Simulation summary

Compound & Symmetry & Functional & Remark & Average of the 4 shortest interatomic distances from the Ba site [Å] \\
\hline
LaBa₂TaO₆ & C2/m & DFT-PBEsol & - & 2.763 \\
Ba2BiTaO6 & I4/m & DFT (LDA) & doubtful & 2.703 \\
SrAg4BaO4 & C2 & DFT-PBE & - & 2.632 \\